compound, symmetry, method, unscreened Drude plasma energy [eV], minimum unscreened plasma energy over polarizations [eV], lowest plasmon energy ħω_pl [eV], Q_LSP (−ε′/ε″) at 633 nm, solar energy absorption of an opaque layer [%], visible light transmittance of a 10 nm film [%]
Sc2MgPd, P4/mmm, r2SCAN meta-GGA, 4.21, 3.62, 11.65, 0.44, 41, 40